[r²SCAN] CuAl₂ (space group I4/mcm), N trapped at a vacancy of Al (remark: not checked against measurements): log10 of the vacancies per host atom needed to trap half of the N (100 °C) = -4.1, log10 of the vacancies per host atom needed to trap half of the N (400 °C) = -2.6, log10 of the vacancies per host atom needed to trap half of the N (800 °C) = -1.9